Ag2Al2Se2TeS (P1) by LAK => excess enthalpy over a mechanical mixture of Cc AgAlSeTe and Cc AgAlSeS 10.61 meV/atom